DFT results

1. InxAl1−xSb (x = 0.9375)/InxGa1−xSb (x = 0.875) interface, (001) orientation, at the in-plane lattice constant of In0.875Ga0.125Sb: HSE06+SOC conduction band discontinuity ΔEc (positive if higher in the second layer) -0.136 eV, valence band discontinuity ΔEv (positive if higher in the first layer) -0.0165 eV, calculated energy gap of the first layer 0.204 eV, calculated energy gap of the second layer 0.0514 eV
2. In0.75Ga0.25As0.4375P0.5625/InxAl1−xP (x = 0.5625) interface, (001) orientation, at the in-plane lattice constant of InP: HSE06+SOC conduction band discontinuity ΔEc (positive if higher in the second layer) 0.541 eV, valence band discontinuity ΔEv (positive if higher in the first layer) 0.299 eV, calculated energy gap of the first layer 0.999 eV, calculated energy gap of the second layer 1.84 eV
3. CaZrO3/BaHf0.25Ge0.75O3 on SrSnO3(001): a dielectric-dependent hybrid+SOC (remark: this method failed a lab check: barrier for electrons) conduction band discontinuity ΔEc (positive if higher in the second layer) -2.35 eV
4. Ge/Si0.1875Ge0.6875Sn0.125 interface, (001) orientation, at the in-plane lattice constant of Ge: HSE06+SOC conduction band discontinuity ΔEc (positive if higher in the second layer) 0.0254 eV, valence band discontinuity ΔEv (positive if higher in the first layer) -0.0771 eV, calculated energy gap of the first layer 0.716 eV, calculated energy gap of the second layer 0.664 eV
5. MgS0.125Se0.875/MgSe on MgS0.125Se0.875(001): HSE06+SOC conduction band discontinuity ΔEc (positive if higher in the second layer) -0.00168 eV, valence band discontinuity ΔEv (positive if higher in the first layer) -0.0433 eV, calculated energy gap of the first layer 3.57 eV, calculated energy gap of the second layer 3.53 eV
6. β-(AlxGa1−x)2O3 (x = 0.375)/β-(AlxGa1−x)2O3 (x = 0.75) interface, (−201) orientation, at the in-plane lattice constant of β-Al0.75Ga1.25O3: a dielectric-dependent hybrid+SOC conduction band discontinuity ΔEc (positive if higher in the second layer) 0.653 eV, calculated energy gap of the first layer 5.95 eV, calculated energy gap of the second layer 6.86 eV
7. AlAs1−xPx (x = 0.625)/GaP interface, (001) orientation, at the in-plane lattice constant of GaAs0.875P0.125: HSE06+SOC conduction band discontinuity ΔEc (positive if higher in the second layer) 0.210 eV, valence band discontinuity ΔEv (positive if higher in the first layer) -0.473 eV, calculated energy gap of the first layer 1.94 eV, calculated energy gap of the second layer 1.68 eV
8. Ge/ZnSe1−xTex (x = 0.1875) interface, (110) orientation, at the in-plane lattice constant of Ge: HSE06+SOC (remark: this method failed a lab check: barrier for electrons) conduction band discontinuity ΔEc (positive if higher in the second layer) 0.142 eV
9. Mg0.375Cd0.125Zn0.5O/CdxZn1−xO (x = 0.125) interface, (10−10) orientation, at the in-plane lattice constant of Cd0.125Zn0.875O: HSE06+SOC conduction band discontinuity ΔEc (positive if higher in the second layer) -0.465 eV, calculated energy gap of the first layer 2.96 eV, calculated energy gap of the second layer 2.13 eV
10. NaTaO3/Ba0.5Pb0.5TiO3 on Ba0.5Pb0.5TiO3(001): a dielectric-dependent hybrid+SOC (remark: this method failed a lab check: barrier for electrons) conduction band discontinuity ΔEc (positive if higher in the second layer) -0.574 eV
11. Si1−xGex (x = 0.5625)/Si1−xGex (x = 0.875) interface, (001) orientation, at the in-plane lattice constant of Si0.25Ge0.75: HSE06+SOC conduction band discontinuity ΔEc (positive if higher in the second layer) 0.253 eV, valence band discontinuity ΔEv (positive if higher in the first layer) -0.251 eV, calculated energy gap of the first layer 0.855 eV, calculated energy gap of the second layer 0.856 eV
12. β-Al0.25Ga1.75O3/β-Al0.75Ga1.25O3 on β-Al0.75Ga1.25O3(010): a dielectric-dependent hybrid+SOC conduction band discontinuity ΔEc (positive if higher in the second layer) 0.556 eV, calculated energy gap of the first layer 5.42 eV, calculated energy gap of the second layer 5.97 eV
13. GaAs1−xSbx (x = 0.75)/AlxGa1−xSb (x = 0.4375) interface, (001) orientation, at the in-plane lattice constant of In0.1875Ga0.8125Sb: HSE06+SOC conduction band discontinuity ΔEc (positive if higher in the second layer) 0.681 eV, valence band discontinuity ΔEv (positive if higher in the first layer) 0.205 eV, calculated energy gap of the first layer 0.146 eV, calculated energy gap of the second layer 1.03 eV
14. Zn0.625Cd0.375S0.5625Se0.4375/In0.1875Al0.4375Ga0.375As0.6875P0.3125 on GaAs(110): HSE06+SOC (remark: this method failed a lab check: barrier for electrons) conduction band discontinuity ΔEc (positive if higher in the second layer) 0.642 eV
15. InAs/Al0.5Ga0.5As0.3125Sb0.6875 interface, (110) orientation, at the in-plane lattice constant of GaSb: HSE06+SOC conduction band discontinuity ΔEc (positive if higher in the second layer) 0.999 eV, valence band discontinuity ΔEv (positive if higher in the first layer) -0.326 eV, calculated energy gap of the first layer 0.253 eV, calculated energy gap of the second layer 0.927 eV
16. Si0.34375Ge0.65625/Si on Si0.34375Ge0.65625(001): HSE06+SOC conduction band discontinuity ΔEc (positive if higher in the second layer) -0.595 eV, valence band discontinuity ΔEv (positive if higher in the first layer) 0.348 eV, calculated energy gap of the first layer 0.937 eV, calculated energy gap of the second layer 0.690 eV
17. ZnxCd1−xSe (x = 0.4375)/CdS1−xSex (x = 0.875) interface, (001) orientation, at the in-plane lattice constant of Zn0.5Cd0.5Se: HSE06+SOC conduction band discontinuity ΔEc (positive if higher in the second layer) -0.281 eV, valence band discontinuity ΔEv (positive if higher in the first layer) -0.0226 eV, calculated energy gap of the first layer 1.68 eV, calculated energy gap of the second layer 1.38 eV
18. Sr0.5Pb0.5Sn0.75Ti0.25O3/PbZr0.25Ti0.75O3 on KNbO3(001): a dielectric-dependent hybrid+SOC (remark: this method failed a lab check: barrier for electrons) conduction band discontinuity ΔEc (positive if higher in the second layer) -1.17 eV
19. Zn0.1875Cd0.8125Se/Zn0.4375Cd0.0625Mg0.5S0.5Se0.5 on InP(001): HSE06+SOC conduction band discontinuity ΔEc (positive if higher in the second layer) 0.910 eV, valence band discontinuity ΔEv (positive if higher in the first layer) 0.583 eV, calculated energy gap of the first layer 1.46 eV, calculated energy gap of the second layer 2.95 eV
20. HgxCd1−xS (x = 0.5)/ZnTe interface, (001) orientation, at the in-plane lattice constant of InP: HSE06+SOC conduction band discontinuity ΔEc (positive if higher in the second layer) 2.01 eV, valence band discontinuity ΔEv (positive if higher in the first layer) -1.15 eV, calculated energy gap of the first layer 1.16 eV, calculated energy gap of the second layer 2.02 eV
21. Si/Si0.8125Ge0.1875 on Si(110): HSE06+SOC conduction band discontinuity ΔEc (positive if higher in the second layer) 0.0392 eV, valence band discontinuity ΔEv (positive if higher in the first layer) -0.207 eV, calculated energy gap of the first layer 1.12 eV, calculated energy gap of the second layer 0.955 eV
22. SrxCa1−xTiO3 (x = 0.5)/KTaO3 interface, (001) orientation, at the in-plane lattice constant of KTa0.5Sb0.5O3: a dielectric-dependent hybrid+SOC (remark: this method failed a lab check: barrier for electrons) conduction band discontinuity ΔEc (positive if higher in the second layer) -0.192 eV
23. Hg0.3125Mg0.6875Se0.1875Te0.8125/MgTe interface, (001) orientation, at the in-plane lattice constant of Hg0.625Zn0.375Te: HSE06+SOC conduction band discontinuity ΔEc (positive if higher in the second layer) 1.07 eV, valence band discontinuity ΔEv (positive if higher in the first layer) 0.367 eV, calculated energy gap of the first layer 1.59 eV, calculated energy gap of the second layer 3.02 eV
24. AlSb/Al0.4375Ga0.5625Sb on InAs(110): HSE06+SOC conduction band discontinuity ΔEc (positive if higher in the second layer) -0.0458 eV, valence band discontinuity ΔEv (positive if higher in the first layer) -0.241 eV, calculated energy gap of the first layer 1.36 eV, calculated energy gap of the second layer 1.07 eV